Calculated properties

formula, case, method, summed spin population Σρ(Mo) [electrons], summed spin population Σρ(Si) [electrons]
diamond cubic Si, "Mo_Si, S = 1 center with charge 0, pseudo-T_d symmetry", r2SCAN on HSE06 geometries, 1.71, 0.29